| Crystal | Symmetry | Functional | Formation energy from the elements [eV atom⁻¹] |
|---|---|---|---|
| CsGaSe₂ | C2/c | optB88-vdW | -1.03 |
| HfCoGe | P4/nmm | BEEF-vdW | -0.58 |